1. alpha-gallium mononitride, (B_Ga + Mn_Ga) complex, charge +1, C1 symmetry, local vibrational mode: the highest of 10: r2SCAN meta-GGA (remark: may lie within the host's longitudinal optical band) proportion of the vibrational mode's kinetic energy localised on the boron of the defect 0.41, fraction of the mode's kinetic energy on an N atom 1.67 Å from the defect's B (larger fraction of 2 such atoms) 0.15, fraction of the mode's kinetic energy on an N atom 1.65 Å from the defect's B (larger fraction of 2 such atoms) 0.08, proportion of the vibrational mode's kinetic energy carried by an N neighbour 1.67 Å away from the B of the defect (lesser share of 2 such neighbours) 0.07, proportion of the vibrational mode's kinetic energy carried by an N neighbour 1.65 Å away from the B of the defect (lesser share of 2 such neighbours) 0.04, angle of the mode eigenvector to the crystallographic c axis at the defect's boron atom 86 deg
2. 4H-carborundum, (B_C + Cl_C) complex, 4H polytype, charge -1, C1 symmetry, local vibrational mode: the only one, mainly a stretch of Si-B: r2SCAN meta-GGA (remark: may lie within the host's longitudinal optical band) proportion of the vibrational mode's kinetic energy localised on the boron of the defect 0.61, kinetic energy fraction of the mode localized on a Si neighbor at 1.85 Å from the defect B 0.13, angle of the mode eigenvector to the crystallographic c axis at the defect's boron atom 29 deg
3. diamond-cubic germanium, (P_Ge + Sb_Ge) complex, at the measured lattice, charge 0, C3v symmetry, local vibrational mode: the only one, 2-fold degenerate: r2SCAN meta-GGA proportion of the vibrational mode's kinetic energy localised on the phosphorus of the defect 0.76, squared amplitude of the normalized mass-weighted eigenvector on a Ge atom 2.35 Å from the defect P, largest of 3 such values 0.07, squared amplitude of the normalized mass-weighted eigenvector on a Ge atom 2.35 Å from the defect P, 2nd largest of 3 such values 0.07, fraction of the mode's kinetic energy on a Ge atom 2.35 Å from the defect's P atom (3rd largest fraction among 3 such atoms) 0.07